DFT results

Crystal & Symmetry & Functional & Heat of formation [eV atom⁻¹] & measured \\
\hline
CsInB$_2$N$_2$ & P-6m2, No. 187 & r2SCAN+rVV10 & -0.96 & - \\
La3YSi4O13 & P-1 & r2SCAN meta-GGA & -3.39 & - \\
Cs$_3$Sr$_2$Ta$_3$O$_{10}$ & P2$_1$/m, No. 11 & r2SCAN+rVV10 & -2.92 & - \\
Lu4Ta12O35S & Cm & HSE06 hybrid DFT & -3.05 & - \\
BaMg$_4$Te$_4$S & P2$_1$3, No. 198 & r2SCAN+rVV10 & -1.28 & - \\
NiO2 & Pnnm & r2SCAN meta-GGA & -0.79 & - \\
LuOs$_2$B$_2$ & Fddd, No. 70 & r2SCAN meta-GGA & -0.50 & - \\
SrLaInS$_4$ & Pmc2$_1$, No. 26 & r2SCAN+rVV10 & -1.89 & - \\
KSc$_3$S$_5$ & Pnma, No. 62 & r2SCAN meta-GGA & -2.14 & - \\
EuTa$_7$O$_{19}$ & P6$_3$22, No. 182 & r2SCAN meta-GGA & -3.13 & - \\
YSc$_7$O$_{12}$ & C2/c, No. 15 & HSE06 hybrid DFT & -3.72 & - \\
Na$_3$Ca$_2$NbO$_6$ & Fddd, No. 70 & DFT (PBEsol) & -2.53 & - \\
NaSr2SbO4 & Pmn21 & r2SCAN meta-GGA & -2.33 & - \\
Pa3AsN4 & P4/mmm & r2SCAN meta-GGA & -1.91 & - \\
CsScO(CN$_2$) & P4/nmm, No. 129 & r2SCAN+rVV10 & -1.50 & - \\
Cu$_2$ZnSnO$_4$ & P2/c, No. 13 & HSE06 hybrid DFT & -1.18 & - \\
AcNi$_2$As$_2$ & Pnma, No. 62 & r2SCAN meta-GGA & -0.88 & - \\
Au4InSb4P8F47 & P1 & HSE06+D3 & -2.26 & - \\
orthorhombic ZnSiN$_2$ & - & r2SCANh & -0.99 & - \\
HgGe20Sb3I3 & Pm-3n & r2SCAN+rVV10 & -0.05 & - \\
WFe$_3$B$_4$ & Pm, No. 6 & r2SCAN meta-GGA & -0.27 & - \\
Tl2PbTiO4 & Pmn21 & HSE06 hybrid DFT & -1.64 & - \\
CuRe$_2$O$_8$ & P-1, No. 2 & r2SCAN+U+rVV10 & -1.59 & - \\
Na2Cr2O7 & P-1 & r2SCAN meta-GGA & -1.96 & formation enthalpy = -1978.6 kJ/mol (298 K) \\
Sc6Hf4C8Bi & R-3m & r2SCAN meta-GGA & -0.82 & - \\
Ta$_6$NbPdSe & P4/nmm, No. 129 & rev-vdW-DF2 & -0.24 & - \\
Ge$_5$As$_2$Te$_8$ & P-3m1, No. 164 & r2SCAN+rVV10 & -0.01 & - \\
LaRuRhH$_2$ & C2/c, No. 15 & r2SCAN meta-GGA & -0.37 & - \\
Ba$_3$Lu$_2$Ag$_2$O$_5$Te$_2$ & I4/mmm, No. 139 & SCAN & -2.54 & - \\
Ca$_2$La$_2$Mn$_2$O$_9$ & P321, No. 150 & HSE06 hybrid DFT & -2.70 & - \\
AgAl$_{23}$Sn$_{12}$Te$_{12}$ & P1, No. 1 & HSEsol & -0.13 & - \\
ordered Sr$_{0.5}$Ca$_{2.5}$GeSe$_2$S$_2$ & Cm, No. 8 & r2SCAN+rVV10 & -1.84 & - \\